First-principles data

Formula, Space group, Functional, Remark, ΔH_mix relative to HfO2 (P42/nmc) and ZrO2 (P42/nmc) [meV per atom]
tetragonal ordered Hf0.75Zr0.25O2, "I-42m, No. 121", DFT-PBE, doubtful: it includes the strain energy of another functional's geometry, 0.959
tetragonal ordered Hf0.25Zr0.75O2, "I-42m, No. 121", PBE+rVV10L, doubtful: it includes the strain energy of another functional's geometry, 0.485